First-principles data

We ran HISS on NbMo3As6 (Cm) and found that its density of states within about 0.4 eV of the Fermi energy is 0.300 states/eV per atom.
When the Sb_N defect (next to 1 P) in wurtzite-derived Zn2PN3 (1/18 substitution) is calculated with vdW-DF-C09 (remark: doubtful: it includes the strain energy of another functional's geometry), the substitution energy is 6.5 eV.
We ran DFT (PBEsol) on CuAl4 (#166) and found that its second-order elastic constant C33 is 166.2 GPa, its second-order elastic constant C44 is 38.62 GPa, its Voigt-Reuss-Hill Poisson ratio ν_VRH is 0.328, its longitudinal acoustic velocity (polycrystalline average) is 6.165 km/s, its aggregate shear-wave velocity V_S is 3.120 km/s and its Θ_D (elastic) is 421.8 K.
We ran HSE06 hybrid DFT on the LaSnSe(100) surface (#129) (thickness t = 16.7 Å) (remark: doubtful: it includes the strain energy of another functional's geometry) and found that its surface energy is 0.9 J/m2.
When Ni substituting for Ag in NaAg3S2 (Fd-3m) (1 in 12) is calculated with HSE06 hybrid DFT, the lattice constant a is 12.46 Å, the ⟨d⟩ from the doped site to its 2 NNs is 2.196 Å and the ΔV_atom/V_atom is -1.226 %.
We ran DFT (PBEsol) on the Ti6Pb2O(10-10) surface (#164) (thickness t = 5.1 Å) and found that its density of states within about 0.2 eV of the Fermi energy is 1.290 states/eV per atom.
When IrSn2 (#225) is calculated with r2SCAN+SOC, the density of states within about 0.4 eV of the Fermi energy is 0.404 states/eV per atom.
When the V_Si^{0} defect (site 1 of 3) in Ge3Si3N8 (#9) (28 atoms per supercell, pure elements as reference) is calculated with DFT-LDA (remark: doubtful: it includes the strain energy of another functional's geometry), the E_f is 12.6 eV.